DFT results

We ran HSE06 on BaMgTe2O7 (Ama2, orthorhombic) and found that its heat of formation is -1.8 eV per atom. We ran HSE06 on MgCdO2 (Pmc21) and found that its heat of formation is -1.9 eV per atom. When Bi4O7 (P-1, triclinic) is calculated with r2SCAN, the heat of formation is -1.2 eV per atom. When Ti3GeO8 (Immm, orthorhombic) is calculated with r²SCAN+rVV10, the heat of formation is -3.0 eV per atom.